First-principles data

1. beta-pyrochlore Os2CsO6: DFT (PBE) density of states within about 0.4 eV of the Fermi level 0.626 states/eV per atom
2. WTa3Se4Te4 in P3m1: DFT-LDA (remark: doubtful) density of states within about 0.4 eV of the Fermi level 0.604 states/eV per atom
3. TiTaO4 in I41md: DFT (PBEsol) density of states within about 0.4 eV of the Fermi level 0.469 states/eV per atom, spin polarisation near the Fermi level 55.95 %, largest spin moment on one atom 0.565 μB
4. Mn3CoNi8 in Pmmm: DFT (PBE) density of states within about 0.4 eV of the Fermi level 1.076 states/eV per atom, spin polarisation near the Fermi level 14.77 %, largest spin moment on one atom 3.047 μB